Simulation summary

With r2SCAN, we obtain for the delafossite platinum cobalt oxide (10-11) surface (NSP calculation) a work function of 4.51 eV. Calculations on the Cr23C6-type Co₂₃B₆ (111) surface with BEEF-vdW, on RPBE's structures yield an adsorption energy ΔE_O calculated with the BEEF-vdW functional of -0.49 eV. Calculations on MgZnSi2P4 (I-4) with r2SCAN yield a ΔEf of -0.45 eV atom⁻¹. Calculations on UFeGa (Amm2) with r2SCAN yield a maximum magnetic moment on an individual atom of 2.17 μB, a μ0M of 0.22 T and an absolute value of the spin polarization at EF of 48 %.